Computed values

B1 SrTe, -1.6% equibiaxial strain in (001) / PBE / lowest optical phonon at the zone centre (negative if imaginary): 102.4 cm⁻¹